DFT results

crystal & symmetry & case & method & remark & result \\
\hline
K2CuCl4·2H2O & P42/mnm & (100) surface, ending in 2 Cl over 2 H, from the bulk band edges & r2SCAN & - & ionization potential 7.77 eV \\
kesterite Ag₂GeSe₄Zn & - & substitutional Li on the Zn site (Li_Zn), under the most favorable growth conditions for the defect & r2SCAN with HSE06 band edges & - & formation energy with the Fermi level at midgap 0.17 eV \\
rock-salt thulium arsenide & Fm3̄m & (110) surface, outermost layer TmAs, subsurface TmAs & r2SCAN & - & isotropic part of the surface stress tensor (positive for tension) 1.0 N/m \\
Ag2CdSiTeSe3 & Cm & Ni on Cd's site, in the growth that favours it most & r2SCAN+rVV10 with HSE06 band edges & - & formation energy with the Fermi level at midgap 0.71 eV \\
CdO₆Rb₂Se₂ & R3̄m & interstitial Cd (Cdᵢ) & HSE06 & further charges may be stable & charge-state transition level (+2/0) referenced to the VBM 2.70 eV; charge-state transition level (+2/0) under the CBM 2.74 eV \\
Ca(VₓCr₁₋ₓ)₂O₄ (x = 0.75) & P2₁/c & disordered solid solution & r2SCAN+U & - & mean magnitude of m_s(Cr) inside atomic spheres 2.42 μ_B; mean magnitude of m_s(V) inside atomic spheres 1.49 μ_B \\
potassium thioarsenate & Pnma & (011) surface, outermost layer a half-occupied layer of S, subsurface S & r2SCAN+rVV10 & - & outward relaxation of surface S atoms relative to the slab center 0.15 Å \\
hexagonal perovskite barium nickelate & - & substitutional N on the O site (N_O) & r2SCAN with HSE06 band edges & - & number of unpaired spins in charge state +1 0.00; number of unpaired spins in charge state 0 1; number of unpaired spins in charge state -1 0.00 \\
Cu₄NiY & P6̄m2 & (101̄1) surface, outermost layer a half-occupied layer of Cu, subsurface YCu₂ & r2SCAN & - & work function 3.71 eV \\
Ni5O4(AsO4)2 & C2/m & - & r2SCAN & - & magnetization M 0.00 μ_B/atom \\
wurtzite gallium(III) nitride & P6₃mc & Fe–vacancy defect pair (Fe_Ga–Vac_N) & HSE06 & - & charge-state transition level (0/−1) referenced to the VBM 2.63 eV; charge-state transition level (0/−1) under the CBM 0.57 eV \\
LaRh₂Si₂ & I4/mmm & (101) surface, outermost layer a half-occupied layer of La, subsurface Rh & r2SCAN & - & specific surface energy 1.70 J m⁻² \\